Formula; Space group; System; Theory; Remark; Result
fluorite-type CoSi2; -; defect pair of Si-site Ge and a Si vacancy, in the lowest-lying minimum on its diffusion path; RPBE; "a rival form or path lies close; not checked against measurements"; "lowest principal value of the elastic dipole (positive if it expands the crystal) -2.0 eV; middle principal value of the elastic dipole (positive if it expands the crystal) -1.8 eV; highest principal value of the elastic dipole (positive if it expands the crystal) 0.4 eV"
alpha-quartz SiO2; P3221; Sn on Si's site next to a vacancy of O, net spin 1 μB at charge -1 and 0 μB at charge -2; DD-r2SCAN; "the same atoms are lower as another defect; such values missed their lab check"; "vertical emission energy if radiative (electron capture at charge -1) 0.06 eV; vertical photoionization energy (electron release from charge -2) 2.87 eV; vertical emission energy if radiative (hole capture at charge -2) 7.71 eV; vertical photoionization energy (hole release from charge -1) 10.52 eV"